Task: estimate the DFT (r2SCAN) result for VTi2CN2 (I4/mmm).
Answer: ΔE_f -1.47 eV per atom

Q: What does DFT (r2SCAN) give for CsDyMgSe3 (Cmcm)?
A: The ΔE_f is -1.84 eV per atom.

Q: What does DFT (r2SCAN) give for KCaV3O9 (P-6c2)?
A: The ΔE_f is -2.71 eV per atom.

Q: What does DFT (r2SCAN) give for HfAs2O7 (P-1)?
A: The ΔE_f is -2.07 eV per atom.